Simulation summary

With HSE06, we obtain for a neutral Al vacancy (site 3 of 4) in Ga4Al4AsSb7 [P1] (32-atom cell, from the pure elements) (remark: doubtful: it includes the strain energy of another functional's geometry) a formation enthalpy of 3.2 eV. With r2SCAN, we obtain for a neutral N vacancy (site 1 of 4) in Sc2InN3 [Pmmm] (24-atom cell, from the pure elements) a formation enthalpy of 3.1 eV. Calculations on the point defect $\mathrm{C_{i}}^{×}$ in Ta$_4$Nb$_4$CN$_3$ [P3m1] (48-atom supercell, elemental reference states) with HSE06 (remark: doubtful: it includes the strain energy of another functional's geometry) yield a formation enthalpy of -0.7 eV. With LDA, we obtain for a neutral Te vacancy in TeOSe [P21/m] (24-atom cell, from the pure elements) (remark: doubtful: it includes the strain energy of another functional's geometry) a formation enthalpy of 2.5 eV. With PBEsol, we obtain for a neutral Cd vacancy (12-fold site) in YbCd2 [P63/mmc] (36-atom cell, Yb-rich) a formation enthalpy of 0.6 eV. With r2SCAN+SOC, we obtain for a neutral Si vacancy (site 1 of 2) in Ba2ZnSi3 [Fmmm] (24-atom cell, from the pure elements) a formation enthalpy of 2.2 eV. Calculations on the point defect $\mathrm{O_{i}}^{×}$ in In$_2$BNP$_2$ [P3m1] (24-atom supercell, elemental reference states) with LDA (remark: doubtful: it includes the strain energy of another functional's geometry) yield a formation enthalpy of -3.1 eV. Calculations on the point defect $\mathrm{B_{i}}^{×}$ in AlBN$_2$ [P$\bar{4}$m2] (32-atom supercell, elemental reference states) with MS1 (remark: doubtful: it includes the strain energy of another functional's geometry) yield a formation enthalpy of 7.1 eV. Calculations on the point defect $\mathrm{Ir_{Zr}}^{×}$ in Zr$_3$IrCoNiAl$_3$ [P3] (27-atom supercell, elemental reference states) with r2SCAN yield a formation enthalpy of 1.5 eV. With SG4, we obtain for the point defect $\mathrm{La_{Cu}}^{×}$ in La$_4$CuZn [P4/mmm] (24-atom supercell, elemental reference states) (remark: doubtful: it includes the strain energy of another functional's geometry) a formation enthalpy of 0.4 eV. Calculations on the point defect $\mathrm{Zn_{Cd}}^{×}$ in CdZn$_3$Se$_4$ [Pmm2] (32-atom supercell, elemental reference states) with r2SCAN yield a formation enthalpy of -0.2 eV. With r2SCAN+D3(BJ), we obtain for the point defect $\mathrm{O_{i}}^{×}$ in Ga$_3$AlNAs$_3$ [Pmm2] (32-atom supercell, elemental reference states) a formation enthalpy of -2.2 eV. With revTPSS, we obtain for a neutral Te vacancy (site 1 of 3) in HgAl2SeTe3 [P1] (35-atom cell, from the pure elements) (remark: doubtful: it includes the strain energy of another functional's geometry) a formation enthalpy of 1.9 eV. With MACE-MPA-0+D3(BJ) (machine-learned potential), we obtain for the point defect $\mathrm{V_{Zr}}^{×}$ in HfZr$_2$TiO$_8$ [C2/m] (36-atom supercell, elemental reference states) a formation enthalpy of 14.5 eV. Calculations on a neutral Te vacancy in CdHgTe2 [P3121] (36-atom cell, from the pure elements) with PET-OMat-S (machine-learned potential) yield a formation enthalpy of 1.0 eV. With SevenNet-l3i5 (machine-learned potential), we obtain for the point defect $\mathrm{V_{Sn}}^{×}$ (next to 3 In, 4 Ni and 2 Rh) in RhNi$_5$In$_3$Sn$_3$ [Pmm2] (24-atom supercell, elemental reference states) a formation enthalpy of 1.9 eV.